Simulation summary

formula & case & functional & remark & CBM depth below vacuum [eV] \\
\hline
Sb2S3 & sheet, -1% biaxial strain in its plane & SCAN & - & 4.9 \\
GeSSe & two-dimensional (2D) nanosheet, lattice fixed to that of SnSSe & DFT (PBE) & doubtful & 5.9 \\
molybdenum diselenide & two-dimensional (2D) nanosheet, +2% in-plane biaxial strain & DFT-LDA & - & 4.3 \\
TiZrHfSe₆ & two-dimensional (2D) nanosheet, +1.5% in-plane biaxial strain & hybrid DFT (HSE06) & - & 4.9 \\
GST124 & two-dimensional (2D) nanosheet & DFT (r2SCAN) & - & 4.1 \\
Bi₃SbSe₆ & two-dimensional (2D) nanosheet, uniaxial ΔL/L_0 = +1% along the in-plane direction orthogonal to a shortest lattice vector & DFT (PBEsol) & - & 5.2 \\
InBiSe₃ & two-dimensional (2D) nanosheet, -0.8% in-plane biaxial strain & DFT (PBE) & doubtful & 5.0 \\
TlGaS2 & sheet & DFT (PBEsol) & doubtful & 5.3 \\
indium monoselenide & two-dimensional (2D) nanosheet & PBE0@PBE & - & 3.9 \\
MoWS₄ & two-dimensional (2D) nanosheet & DFT (PBEsol) & - & 4.2 \\
WSeTe & two-dimensional (2D) nanosheet & DFT (PBE) & - & 3.6 \\
BiSbSeTe₂ & two-dimensional (2D) nanosheet & RPBE+D3 & doubtful & 4.3 \\
gallium selenide & two-dimensional (2D) nanosheet & HSE06@PBE & - & 3.7 \\
ScTeCl & two-dimensional (2D) nanosheet, uniaxial ΔL/L_0 = +2.4% along the in-plane direction orthogonal to a shortest lattice vector & hybrid DFT (HSE06) & - & 4.5 \\
molybdenum ditelluride & two-dimensional (2D) nanosheet & DFT (r2SCAN) & - & 3.9 \\
NbTaIn₂P₄I₄ & two-dimensional (2D) nanosheet & DFT-LDA & doubtful & 5.5 \\
HfSSe & two-dimensional (2D) nanosheet & DFT (PBEsol) & - & 5.2 \\
GeBiInTe₄ & two-dimensional (2D) nanosheet, ε_xx = +2.4%, other strain components zero, x ∥ shortest lattice vector & hybrid DFT (HSE06) & doubtful & 5.3 \\
Ge₄S₅Se₃ & two-dimensional (2D) nanosheet, lattice fixed to that of Sn₄S₅Se₃ & MS2 & doubtful & 5.9 \\
GeSb₂S₂Te₂ & two-dimensional (2D) nanosheet & HSE06@PBE & doubtful: the step to a band edge, which was taken from another method's bands, may not hold here & 4.8 \\
BiSbCl₆ & two-dimensional (2D) nanosheet & LAK & - & 4.0 \\
BiSbS3 & sheet, +0.75% uniaxial strain in its plane, at right angles to a shortest lattice vector & DFT-LDA & doubtful & 5.3 \\
GaIn₃Te₄ & two-dimensional (2D) nanosheet & r2SCAN+D3(BJ) & - & 4.1 \\
Bi₅SbTe₉ & two-dimensional (2D) nanosheet & r2SCAN+D4 & - & 4.4 \\
SnGe₅Te₃Se₃ & two-dimensional (2D) nanosheet & DFT (PBE) & doubtful & 3.5 \\
Ge₂S₃Se & two-dimensional (2D) nanosheet & PBE+SOC & doubtful & 5.6 \\
Ge₂SSe & two-dimensional (2D) nanosheet, -2.4% in-plane biaxial strain & revTPSS & - & 3.4 \\
InCr3O4Cl4 & sheet, +0.75% biaxial strain in its plane & DFT (PBEsol) & doubtful & 4.6 \\
ZrHfS₂Se₂ & two-dimensional (2D) nanosheet, -1% in-plane biaxial strain & revPBE & - & 5.2 \\
ZrSn2S3Se3 & sheet, on the lattice of TiSn2S3Se3 & HSEsol & doubtful & 5.5 \\
Zr₂SSe₃ & two-dimensional (2D) nanosheet & DFT-LDA & - & 5.4 \\
W2MoS6 & sheet & SCAN & - & 4.0 \\